CsCuMgF6 (space group Imma)
functional: DFT (PBE)
magnetic moment: 0.0 μB per atom

stannite copper cobalt germanium sulfide
functional: DFT (r2SCAN)
magnetic moment: 0.0 μB per atom

MnLi₅N₄ (space group #111)
functional: DFT (r2SCAN)
magnetic moment: 0.0 μB per atom

Ga₃RbS₅ (space group #24)
functional: DFT (r2SCAN)
magnetic moment: 0.0 μB per atom

YCrB₂O₆ (space group #148)
functional: r2SCAN+U
remark: the magnetic order is undecided
magnetic moment: 0.3 μB per atom

AlMnLi₂N₄ (space group #7)
functional: DFT (r2SCAN)
magnetic moment: 0.0 μB per atom

Rh₅Mn₄As (space group #83)
functional: DFT (r2SCAN)
magnetic moment: 1.8 μB per atom

ThAsTe (space group #14)
functional: DFT (PBE)
magnetic moment: 0.0 μB per atom

Pd₃Rb₂Se₄ (space group #69)
functional: r2SCAN+rVV10
magnetic moment: 0.0 μB per atom

Fe₂K₃Cl₉ (space group #8)
functional: r2SCAN+U
magnetic moment: 0.0 μB per atom

LiMnFeO3 (space group C2221)
functional: DFT (r2SCAN)
magnetic moment: 0.0 μB per atom

Bi₅Rb₄Se₁₀ (space group #2)
functional: r2SCAN+rVV10
magnetic moment: 0.0 μB per atom

Rh₃ScSi₇ (space group #167)
functional: DFT (r2SCAN)
magnetic moment: 0.0 μB per atom

Hf₂TeO₆ (space group #14)
functional: DFT (r2SCAN)
magnetic moment: 0.0 μB per atom

Cu₂ZrP₂ (space group #164)
functional: HSEsol
magnetic moment: 0.0 μB per atom

NaLi₃S₂O₈ (space group #12)
functional: hybrid DFT (HSE06)
magnetic moment: 0.0 μB per atom